DFT results

crystal; space group; method; result
SrCu(SO3)2; C2/c; r²SCAN; "maximum local magnetic moment 0.68 μ_B; saturation magnetic polarisation J_s 0.00 T"
(11-2) Gd5Ru2O12 surface; C2/m, no. 12; r²SCAN; IP 5.09 eV